Calculated properties

K4Fe3GaO8 (Cc) by PBE0 → calculated band gap 5.10 eV
TcAs4 (C2/c) by HSE06 hybrid DFT → energy of formation -0.25 eV per atom
BaCuFeO3 (I4mm) by r2SCAN+U → net moment 0.00 μB per atom
LaCu3AlTc3O12 (P21/m) by r2SCAN+U, by a search for non-collinear orders → net moment with spins free to turn 1.79 μB per formula unit
TiBO3 (C2/c), double counting: following, bands: pbesol, kelvin: 600 by PBEsol+DMFT at 600 K → share of one kind of magnetic ion in the states at the poorer edge of the gap by DMFT 93 %
PoTeSe (Pmn21) by rev-vdW-DF2 → net moment 0.00 μB per atom
Bi2PtO6 (P321) by r2SCAN+rVV10 → net moment 0.00 μB per atom
BaLaNb2O7 (Imma), double counting: fixed, bands: r2scan, kelvin: 600 by r2SCAN+DMFT at 600 K with a fixed double counting, paramagnetic → paramagnet's gap by DMFT 0.0 eV, paramagnet's largest lasting local moment along one axis by DMFT 0.39 μB, largest instantaneous local moment along one axis by DMFT 1.41 μB
AlHTe (Immm) by r2SCAN+rVV10 → volume 29.3 Å³ per atom
Cr4Al (R-3m) by r2SCAN meta-GGA → volume 13.2 Å³ per atom
calcite-type GaBO3 by r2SCAN meta-GGA → calculated least direct gap 5.03 eV
W2Mo2Mn3 (P6/mmm) by r2SCAN meta-GGA → largest atomic moment 2.57 μB, magnetisation 0.00 T, size of the spin polarisation at Fermi level 0.00 %, lead of parallel spins over the best other order -83 meV per magnetic atom
LaHf4Mo2 (C2/m), spin-restricted by r2SCAN meta-GGA → volume 21.8 Å³ per atom
La2CuMnO6 (P-1) by r2SCAN+rVV10 → shear modulus 66 GPa, Young's modulus 174 GPa
Bi2Sn2O5 (P21) by r2SCAN+rVV10 → volume 16.6 Å³ per atom
BaBiCuF7 (P21/c) by r2SCAN meta-GGA → energy of formation -2.85 eV per atom
Cu4WO5 (Cm) by r2SCAN meta-GGA → density 6.55 g/cm³, energy above competing phases 33 meV/atom, cohesive energy 4.98 eV/atom
Bi2UO6 (P-3m1) by r2SCANh → volume 13.8 Å³ per atom
AlNb3O6 (P1) by r2SCAN meta-GGA → energy of formation -2.62 eV per atom
BaScF (C2/c) by r2SCAN meta-GGA → energy of formation -2.04 eV per atom
LiZnIn3Bi4 (R3m) by r2SCAN+rVV10 → bulk modulus 39 GPa
FeAl12 (Im-3) by r2SCAN meta-GGA → shear modulus 69 GPa, Young's modulus 164 GPa
CuMg4V2O10 (C2) by HSE06 hybrid DFT → calculated band gap 2.34 eV
HfWSi (Pnma) by r2SCAN meta-GGA → energy of formation -0.66 eV per atom